crystal & space group & system & functional & remark & result \\
\hline
AuAl2 & Fm-3m & La on Al's site & r2SCAN & - & Bader charge on La 1.39 e; local magnetic moment on La 0 μB; relaxation volume ΔV_rel 26.0 Å³; shortest lanthanum-gold distance 2.83 Å; shortest lanthanum-aluminum distance 3.17 Å \\
a single Ti adatom at an A step (with a square microfacet) of Re(0001) & - & - & transition-state theory on RPBE with r2SCAN+rVV10's prefactor & the same calculation in r2SCAN+rVV10 missed its lab check on barriers; the prefactor is assumed, and may be tenfold off & push-out rate per path for descending the step at 25 °C 0.061 s⁻¹; push-out rate per path for descending the step at 100 °C 32 s⁻¹; push-out rate per path for descending the step at 250 °C 41000 s⁻¹; push-out rate per path for descending the step at 400 °C 2.2e+06 s⁻¹ \\
amorphous In-Ga-Zn oxide (In:Ga:Zn = 3:1:2) & - & Zn atom (bonded to 4 O; 3.32 Å from the defect) at an O vacancy with one H 2.1 Å away (charge -1; as H on metal; the missing O was bonded to 3 In; the metals nearest to the vacant site are In at 1.8 Å, In at 2.1 Å, In at 2.5 Å, In at 3.7 Å and In at 3.7 Å) & r2SCAN & not checked against measurements; a learned potential made the glass; the structure isn't a minimum in HSE06; it may ionize in a larger cell; metals trap two of the electrons, and in HSE06 such forms are almost never as stable as charge +1; without the cell's charged background, about 0.2 eV higher per unit of positive charge; with the core hole its sign may differ & initial-state Zn 1s core-level binding energy shift relative to the Zn average in the defect-free film 0.48 eV; defect-induced initial-state shift in the Zn 1s binding energy of the same atom 0.12 eV \\
substitutional Zn on the Ti site in amorphous Ti47N33O20 & - & mean over sites & r2SCAN & not checked against measurements; a learned potential made the glass; only 1 site gave a value; sites were chosen for an easy hop of the host's atom & E_bind to an adjacent Ti vacancy (> 0 for attraction) -0.11 eV \\
clean Rh(111) & - & band of the skeletal bend at N bonded to two C and two Rh (mixed with the skeletal bend at Rh bonded to N and 9 Rh; the lower in wavenumber of 2 such; one mode per cell) at the reacting site before the step NMe2* + H* → HNMe2 (earlier: HNMe2 dissociates at a bond to H), 1.0 nm² cell & PBEsol & not checked against measurements & IR intensity per cell with the field normal to the surface 0.0 km/mol \\
2H-molybdenum(IV) selenide & - & chromium at an interstitial site (Cr_i) & HSE06 & - & minimum Cr–Se interatomic distance in charge state +2 2.54 Å; minimum Cr–Se interatomic distance in charge state +1 2.59 Å; minimum Cr–Se interatomic distance in charge state 0 2.58 Å \\
gas-phase protolysis ScCp2Cl + CH3OH → Sc(CH3O)Cp2 + HCl & - & - & collision-limit rate theory on PBE0-D3(BJ)//ωB97X-D3(BJ) & the same calculation in ωB97M-V missed its lab check on rates; no saddle was found, and the real rate may be far lower & log10 of an upper bound on the high-pressure-limit rate coefficient in cm³ molecule⁻¹ s⁻¹ at 100 °C -18.4; log10 of an upper bound on the high-pressure-limit rate coefficient in cm³ molecule⁻¹ s⁻¹ at 200 °C -16.8; log10 of an upper bound on the high-pressure-limit rate coefficient in cm³ molecule⁻¹ s⁻¹ at 300 °C -15.7; log10 of an upper bound on the high-pressure-limit rate coefficient in cm³ molecule⁻¹ s⁻¹ at 400 °C -14.9 \\
Q³ α-cristobalite SiO2(101) surface (4.9 SiOH nm⁻²) & - & band of the antisymmetric deformation of CH3 bonded to O (6 modes per cell) at the reacting site before the step O-Hf(OMe)3* + H2O → O-Hf(OH)(OMe)2* + MeOH (earlier: Hf(OMe)4 monomer binds at O-H and loses OMe as MeOH), 1.6 nm² cell & r2SCAN+rVV10 & such values missed their lab check in r2SCAN+rVV10 & intensity-weighted mean harmonic frequency 1487 cm⁻¹; harmonic freq. (deuterated, H → D) 1073 cm⁻¹ \\